First-principles data

crystal, space group, case, functional, remark, result, observed
Ag2AlF5, -, "(010) thin film, roughly 14 angstroms thick, using the ordered phase's crystallographic axes, outermost fluorine atoms replaced by bromine", HSEsol, -, ionization energy 7.29 eV, -
rutile germanium oxide, -, "Bi on the Ge site, on 1 of 8 sublattice sites", hybrid DFT (HSE06), "doubtful: a missing or small moment may come from starting with too little spin, or none", calculated widest gap in the density of states around E_F 1.390 eV; calculated HOMO-LUMO gap 0.000 eV; total spin magnetic moment of the cell 0.000 μ_B; maximum site-projected spin moment 0.000 μ_B, "undoped GeO2 (rutile, P42/mnm): band gap = 4.68 eV"
Cs3RbBr4, I4/mmm, "Ba substituting for Rb, 1 in 5", optB88-vdW, doubtful: it includes the strain energy of another functional's geometry, ΔE_sub 1.03 eV, -
PbSi2C3, No. 156, "P on the Si site (site 1 of 4), on 1 of 12 sublattice sites", PET-MAD-S 1.6 (machine-learned potential), -, ΔE_sub 0.97 eV, -
CaMg14Zr, No. 123, "neutral Ca-on-Mg antisite (site 4 of 5), simulation box of 32 atoms", r²SCAN+SOC, -, DOS within ~0.4 eV of E_F 0.559 states/eV per atom, -
Sc6PtSe2, P-62m, -, hybrid DFT (HSE06), -, ΔH_f -1.07 eV/atom, -
MgCdSn2As4, I-4, "Au substituting for Cd, 1 in 8", hybrid DFT (HSE06), -, ΔE_sub 1.45 eV, -
In5GaN4As2, No. 1, "Sn on the As site (next to 1 Ga and 3 In), on 1 of 4 sublattice sites", hybrid DFT (HSE06), -, DOS within ~0.4 eV of E_F 0.049 states/eV per atom, -
Ag2InSbSe4, No. 39, -, hybrid DFT (HSE06), -, calculated band-gap energy 1.87 eV, -
hexagonal vanadium diboride, -, "(10-11) slab, 15.6-Å-thick slab", DFT-LDA, doubtful: it includes the strain energy of another functional's geometry, surface formation energy 2.66 J/m², -
ordered PtS0.75Se1.25, No. 8, "freestanding sheet, number of layers: 2", rVV10, doubtful, EA 4.53 eV, -
RuIrCu2Al8, No. 89, "Zn on the Cu site (next to 8 Al and 2 Ru), on 1 of 8 sublattice sites", DFT (PBEsol), -, ΔE_sub 0.42 eV, -
ZrPd4Al3, No. 166, "(10-10) slab, 6.3-Å-thick slab", hybrid DFT (HSE06), -, DOS within ~0.2 eV of E_F 0.392 states/eV per atom, -
Ba2ZnBi2, No. 36, -, DFT (r2SCAN), doubtful: it includes the strain energy of another functional's geometry, ΔH_f -0.87 eV/atom, -
PtAuAl4, No. 123, "Cd on the Al site, on 1 of 16 sublattice sites", WC, -, DOS within ~0.4 eV of E_F 0.360 states/eV per atom, -
PtS2Cl2, No. 12, "freestanding sheet, layer count 1", TASK, -, EA 6.24 eV, -
Cs2BaHg2S4, No. 12, -, DFT (r2SCAN), -, ΔH_f -1.16 eV/atom, -
TaRh2, Cmmm, "(010) surface, 11.9 Å film", DFT (PBEsol), -, surface formation energy 2.95 J/m², -
LaAu9Zn3, P-1, "neutral Au vacancy (12-fold site), 26-atom cell", WC, -, DOS within ~0.4 eV of E_F 0.341 states/eV per atom, -
BaLaNO, No. 160, -, WC, -, calculated widest gap in the density of states around E_F 0.865 eV; calculated HOMO-LUMO gap 0.865 eV, -
SrMg2Ti2O7, Imm2, -, DD-r²SCANH, -, calculated widest gap in the density of states around E_F 4.556 eV; calculated HOMO-LUMO gap 4.556 eV, -
CaHf4Zn5, P4/mmm, "(101) surface, 13.0 Å film", DFT (r2SCAN), -, WF 3.80 eV, -
VIr4Ga3, C2/m, "Hg substituting for Ga (next to 8 Ir and 4 V), 1 in 12", DFT (PBEsol), doubtful: it relaxed to a cell whose proportions differ from the given one's by over 8%, ΔE_sub 2.15 eV, -
Ni5SiS2, No. 139, -, SG4, -, DOS within ~0.4 eV of E_F 0.568 states/eV per atom, -
Cu2InSi, No. 11, -, DFT (r2SCAN), -, ΔH_f 0.03 eV/atom, -
Cd3Hg2Se4Te, No. 1, "Ag on the Hg site (next to 2 Se and 2 Te), on 1 of 6 sublattice sites", PBEsol+D3(BJ), doubtful: it includes the strain energy of another functional's geometry, ΔE_sub 0.86 eV, -
As3Se4, -, freestanding sheet, DFT (r2SCAN), -, a-axis length 3.905 Å; z_max − z_min of the atomic positions 9.351 Å, -
FrTl3I4, No. 65, "Pb on the Tl site (site 1 of 2), on 1 of 12 sublattice sites", hybrid DFT (HSE06), -, calculated widest gap in the density of states around E_F 3.197 eV; calculated HOMO-LUMO gap 0.000 eV, -
Bi2OSF2, No. 26, "Sn on the Bi site (7-fold site), on 1 of 8 sublattice sites", HSE06+D3(BJ), doubtful, calculated widest gap in the density of states around E_F 1.341 eV, -
Ba4Ti3SnS12, I4mm, -, DFT (r2SCAN), doubtful: the gap is so narrow that the bands may be inverted, conduction-band effective mass 0.67 m_0, -
Au3Zn, No. 166, "Pt on the Au site (next to 9 Au and 3 Zn), 16.7% Pt doping", r²SCAN+SOC, -, DOS within ~0.4 eV of E_F 0.325 states/eV per atom, -
Y7RuO12, No. 2, distant pair, DFT (PBEsol), "doubtful: the cells may differ in a second way, such as a distortion that only some of them made, so their differences needn't come from the stated change", binding energy E_b of the defect pair (negative for attraction) -0.088 eV, -